Calculated properties

Within r²SCAN, PbFCl-type BaFCl (shear strain of +1.2% between the [001] and [110] directions) is found to have a strain energy per atom of 0.222 meV/atom and a shear component of the stress tensor of 0.254 GPa.
Within GGA-PBEsol, 2H-CuAlO2 (space group P63/mmc) (-3.6% biaxial strain in the (11-20) plane, other dimensions held) is found to have a strain energy per atom of 47.53 meV/atom and a mean biaxial stress (tension positive) of -23.31 GPa.
cubic InN (uniaxial strain ∥ [110]: +2%, transverse dimensions constant) was studied in r²SCAN, where its strain energy per atom equals 4.144 meV/atom and its applied uniaxial stress (σ > 0 for tension) equals 4.496 GPa.
Within PET-OMat-S (machine-learned potential), the cesium sodium bismuth bromide CsNa2BiBr6 (space group R3, No. 146) (+2.4% biaxial strain in (0001), no Poisson relaxation) is found to have a strain energy per atom of 3.624 meV/atom and a mean biaxial stress (tension positive) of 0.614 GPa.
ordered Cd0.2Zn0.8S0.4Te0.6 (space group R3m, No. 160) (biaxial ε∥ = -0.8%, (10-10) plane) was studied in GGA-PBEsol, where its strain energy per atom equals 0.997 meV/atom and its mean biaxial stress (tension positive) equals -0.789 GPa.
Within DFT-LDA, ordered Cd0.5Mg0.5S0.5Te0.5 (space group Pmm2, No. 25) (biaxial ε∥ = -0.75%, (100) plane) is found to have a strain energy per atom of 0.800 meV/atom and a mean biaxial stress (tension positive) of -0.605 GPa.
hexagonal-diamond Ge (biaxial ε∥ = +2.4%, (0001) plane) was studied in GGA-PBEsol, where its strain energy per atom equals 12.34 meV/atom and its mean biaxial stress (tension positive) equals 3.486 GPa.
Within GGA-PBEsol, palmierite-type Sr3V2O8 (biaxial ε∥ = -1.2%, (0001) plane) is found to have a strain energy per atom of 1.683 meV/atom and a mean biaxial stress (tension positive) of -1.663 GPa.
Within DFT-LDA, Ga3Al3TeSe2S3 (space group P31m) (-2% biaxial strain in the (0001) plane) is found to have a strain energy per atom of 7.323 meV/atom and a mean biaxial stress (tension positive) of -2.527 GPa.
Within DFT-LDA, Ga2AlPAs2 (space group I-4m2, No. 119) (biaxial ε∥ = -0.8%, (001) plane) is found to have a strain energy per atom of 1.135 meV/atom and a mean biaxial stress (tension positive) of -1.028 GPa.
Within GFN1-xTB (tight binding), Ga3P2As (space group P3m1, No. 156) (biaxial ε∥ = -1.5%, (0001) plane) is found to have a strain energy per atom of 4.761 meV/atom and a mean biaxial stress (tension positive) of -2.281 GPa.
wurtzite ZnTe (biaxial ε∥ = +2.4%, (0001) plane) was studied in Stillinger-Weber (force field), where its strain energy per atom equals 9.261 meV/atom and its mean biaxial stress (tension positive) equals 2.222 GPa.
Ba3V2O8 (space group R-3m) (-1% biaxial strain in the (0001) plane) was studied in r2SCAN+SOC, where its strain energy per atom equals 1.301 meV/atom and its mean biaxial stress (tension positive) equals -1.334 GPa.
rock-salt CaO (space group Fm-3m) (-0.8% biaxial strain in the (111) plane) was studied in rigid-ion Morse (force field), where its strain energy per atom equals 1.005 meV/atom and its mean biaxial stress (tension positive) equals -1.493 GPa.
Within GGA-PBEsol, ordered Mg0.5Zn0.5O (space group R3m, No. 160) (biaxial ε∥ = +2.4%, (10-10) plane) is found to have a strain energy per atom of 7.156 meV/atom and a mean biaxial stress (tension positive) of 4.344 GPa.
ordered Ga0.25Al0.75P0.75Sb0.25 (space group Cm, No. 8) (-2% axial strain in the [010] direction) was studied in DFT-LDA, where its strain energy per atom equals 3.386 meV/atom and its applied uniaxial stress (σ > 0 for tension) equals -2.509 GPa.
the copper zinc tin sulfide Cu2ZnSnS4 (space group P-42m, No. 111) (biaxial ε∥ = -2.4%, (001) plane) was studied in r²SCAN, where its strain energy per atom equals 6.643 meV/atom and its mean biaxial stress (tension positive) equals -2.293 GPa.
ordered Cs0.5K0.5BeBr3 (space group Cm, No. 8) (biaxial ε∥ = -1.5%, (100) plane) was studied in SevenNet-l3i5 (machine-learned potential), where its strain energy per atom equals 1.197 meV/atom and its mean biaxial stress (tension positive) equals -0.382 GPa.
Within GGA-PBEsol, Li2AgAsS4 (space group I-42m) (+4.5% biaxial strain in the (100) plane) is found to have a strain energy per atom of 9.319 meV/atom and a mean biaxial stress (tension positive) of 1.643 GPa.
MgNbVO2F8 (space group Cm, No. 8) (+2.4% axial strain in the [100] direction) was studied in r2SCAN+D3(BJ), where its strain energy per atom equals 1.221 meV/atom and its applied uniaxial stress (σ > 0 for tension) equals 1.103 GPa.
HfSiO4 (space group I41/amd) (-1% biaxial strain in the (110) plane) was studied in GGA-PBEsol, where its strain energy per atom equals 2.301 meV/atom and its mean biaxial stress (tension positive) equals -3.444 GPa.
Within MACE-MPA-0 (machine-learned potential), WP2 (space group Cmc21) (+2% biaxial strain in the (100) plane, other dimensions held) is found to have a strain energy per atom of 17.07 meV/atom and a mean biaxial stress (tension positive) of 8.802 GPa.
ordered CuGa0.5Al0.5Se2 (space group I-4, No. 82) (shear strain of +3.6% between the [110] and [001] directions) was studied in r2SCAN+D3(BJ), where its strain energy per atom equals 3.807 meV/atom and its shear component of the stress tensor equals 1.586 GPa.
Within GGA-PBEsol, B3 AlP (biaxial ε∥ = -2.4%, (111) plane) is found to have a strain energy per atom of 14.28 meV/atom and a mean biaxial stress (tension positive) of -4.780 GPa.